DFT results

compound, symmetry, theory, E_f [eV/atom]
Sn3Si7, Imm2, OFR2, 0.13
La2YC3O9F3, Amm2, PBEsol, -2.76
InGaNAs, P3m1, MACE-MPA-0 (machine-learned potential), -0.03
GaAl2P3, Immm, r2SCAN, -0.25